Computed values

At the mBJ level, C2H7N3O2 (P-1, No. 2) (remark: doubtful) shows a hole eff. mass (directional harmonic avg.) of 5.518 mₑ.